Simulation summary

r²SCAN on HSE06 geometries predicts that Nb on Hf's site next to Si on Hf's site in monoclinic HfO2 in P21/c (charge -1, spin 1, about C1 symmetry, nucleus: Hf with 7 O at 2.05 to 2.27 Å, 3.46 Å from the atom with the most spin) (remark: hardly checked against measurements for such a metal; the isotropic part lacks core polarization) has an isotropic hyperfine coupling constant of ¹⁷⁷Hf of 4.75 MHz and a dipolar ¹⁷⁷Hf hyperfine coupling constant T (A∥ = a_iso + 2T) of -0.13 MHz.

DD-PBE0 on HSE06 geometries gives F on O's site next to Y on Zr's site in HfZrO4 in Pc (polar orthorhombic phase, Hf and Zr in alternate (001) planes, charge +1, spin 1/2, on the O site with 1 Hf and 2 Zr at a mean 2.11 Å, about C1 symmetry, nucleus: Hf with 7 O at 2.04 to 2.22 Å, 2.17 Å from the atom with the most spin) (remark: a lower, rearranged state exists; the isotropic part lacks core polarization) an isotropic hyperfine coupling constant of ¹⁷⁷Hf of -19.5 MHz and a dipolar ¹⁷⁷Hf hyperfine coupling constant T (A∥ = a_iso + 2T) of -0.66 MHz.